Computed values

## α-cristobalite SiO2(101) surface with 4.9 single silanol groups per nm², band of the O-H stretch of OH bonded to Hf (the 2nd highest in wavenumber of 3 such; one mode per cell) at the reacting site before the step Hf-O-H* + TiCl4 → Hf-O-TiCl3* + HCl (earlier: HfCl4 binds at O-H and loses Cl as HCl, then H2O replaces the grafted group's Cl with OH, releasing HCl (three times)), 1.6 nm² cell
DFT-PBEsol results
remark: not checked against measurements
IR intensity per cell with the field normal to the surface: 0.8 km/mol

## C migration toward the interior of ruthenium at its stepped (10-15) surface, 1.0 C atoms/nm², from its most stable site up to 2.15 Å deep to that 2.15 to 4.3 Å deep
RPBE on rescaled rev-vdW-DF2 geometries results
remark: not checked against measurements; not the effective barrier, as the route passes a lower minimum that would trap the atom
saddle-point energy relative to the initial site, ZPE not included: 2.29 eV